Computed values

| compound | space group | functional | formation energy [eV/atom] |
|---|---|---|---|
| Na2SnH2F8 | C2/m | r2SCAN meta-GGA | -2.55 |
| Bi2AuPuO8 | P-1 | r2SCAN meta-GGA | -1.46 |
| CaCeCuSe3 | Cmcm | r2SCAN+rVV10 | -1.72 |
| Ba2YPd4Sn3 | P-4m2 | r2SCAN meta-GGA | -0.80 |
| C3H4BrCdN3S | P21/c | r2SCAN+rVV10 | -0.17 |
| ordered Sn2Se2.5S0.5 | C2/m | r2SCAN+rVV10 | -0.40 |
| Fe2Ni2Ir5 | C2/m | r2SCAN meta-GGA | -0.03 |
| Nb2Pd9Pt | P4/mmm | r2SCAN meta-GGA | -0.33 |
| Rb2MgSnCl6 | Fm-3m | r2SCAN+rVV10 | -1.95 |
| Nb2CuSi2 | C2/m | r2SCAN meta-GGA | -0.52 |
| LaZnGa3 | I4mm | r2SCAN meta-GGA | -0.59 |
| Sc2Rh3Al | Cmmm | r2SCAN meta-GGA | -1.10 |
| C40H28CuN2O6 | P-1 | r2SCAN+rVV10 | -0.10 |
| La3Mg3PdPt2 | P-62m | r2SCAN meta-GGA | -0.86 |
| SrZn3As3 | P6_3/m | r2SCAN+rVV10 | -0.50 |
| Dy3FeO6 | Cmc2_1 | r2SCAN+U | -3.44 |